According to rev-vdW-DF2, Mo(110) with adsorbed Mo(CO)(NO) has a shortest Mo_ads–Mo_surf distance of 2.44 Å, a closest C(ads)–Mo(surf) contact of 2.04 Å, a closest N(ads)–Mo(surf) contact of 2.04 Å, a closest O(ads)–Mo(surf) contact of 2.09 Å, a Mo–C bond length in the adsorbate of 2.43 Å and a Mo–O bond length in the adsorbate of 2.05 Å.